DFT results

Calculations on initially bare Rh(111), after adsorbing 5.4 F per nm² (0.75 nm² cell) with r²SCAN+rVV10 (remark: from a provisional projection; r2SCAN+rVV10's magnetism here may be an artefact) yield an initial-state average ICOHP of the back bonds to Rh left unbroken, for surface Rh that gains 1 added F neighbours of -1.27 eV and an average back-bond ICOHP to Rh after surface modification (unbroken bonds, surface Rh with 1 added F) of -1.19 eV.